First-principles data

Crystal	Symmetry	System	Method	Surface energy [J/m2]
VPtB	Cmcm	(001) surface, 4.4 Å film	GGA-PBEsol	3.16